DFT results

AuAg2CuIn12 [Pmm2], at 2 GPa / r2SCAN meta-GGA / volume per atom 23.6 Å³ per atom
Bi2RuFeO6 [R3], +0.8% biaxial strain in the (0001) plane / MACE-MPA-0 (machine-learned potential) / volume per atom 13.2 Å³ per atom
phase III Na<sub>2</sub>SO<sub>4</sub> / GGA-PBE / average electron effective mass 0.52 mₑ
layered perovskite Sr2MoO4 [I4/mmm] / GGA-PBEsol / density 5.760 g/cc / average nearest-neighbor distance 2.119 angstrom / unit-cell edge length a 3.879 angstrom / cell length c 12.84 angstrom / average nearest-neighbor distance at the 6-coordinate Mo site 1.993 angstrom; vs experiment: a = 3.92, c = 12.84 Å (K2MgF4 type)
In<sub>3</sub>GaP<sub>2</sub>As<sub>2</sub> [P-4m2, No. 115], +4.5% shear strain between [100] and [001] / HSE06 hybrid DFT (remark: doubtful: the step to a band edge, which was taken from another method's bands, may not hold here) / theoretical bandgap energy 0.39 eV
NaAuHg [P-6m2, No. 187] / RPBE / Debye temperature (elastic) 134.2 K
AuAgIn<sub>2</sub>Sn<sub>6</sub> [C2, No. 5] / GGA-PBE / DOS within ~0.2 eV of E<sub>F</sub> 0.424 states/eV per atom
ordered Hf<sub>0.25</sub>Zr<sub>0.75</sub>O<sub>2</sub> [Pm, No. 6] / MACE-MPA-0 (machine-learned potential) / ΔH<sub>f</sub> -3.56 eV per atom
InTe [Fm-3m, No. 225] / r2SCAN meta-GGA (remark: without LO-TO splitting) / highest-frequency Γ mode without LO–TO splitting 81 cm⁻¹
NbAl [Cmmm, No. 65] / GGA-PBE / bulk elastic modulus 146 GPa
HfZr<sub>2</sub>GeO<sub>8</sub> [I-4, No. 82], +1% biaxial strain in the (001) plane / MACE-MPA-0 (machine-learned potential) / elastic strain energy 3.144 meV per atom / average of the two in-plane principal stresses (tension taken as positive) 4.438 GPa
M'-YTaO<sub>4</sub>, started as Pc / RPBE (remark: doubtful: it includes the strain energy of another functional's geometry) / energy relative to the P2/c phase -0.01 meV per atom
GaAl<sub>2</sub>N<sub>3</sub> [P-3m1, No. 164], +2.4% biaxial strain in the (10-10) plane / GGA-PBEsol / elastic strain energy 17.22 meV per atom / average of the two in-plane principal stresses (tension taken as positive) 12.72 GPa
SnBiSbTe<sub>4</sub>, 2D sheet / revTPSS / hole conductivity effective mass (directional harmonic mean) 0.450 mₑ
SnSSe, 2D sheet, -0.75% uniaxial strain in its plane, at right angles to a shortest lattice vector / vdW-DF2 / elastic strain energy 0.396 meV per atom / uniaxial stress (tension positive) -0.372 N/m
8H-SiC [P6<sub>3</sub>mc, No. 186], +1.6% biaxial strain in the (0001) plane / GGA-PBE / lattice strain Δd/d<sub>0</sub> of the (0001) planes -0.313 %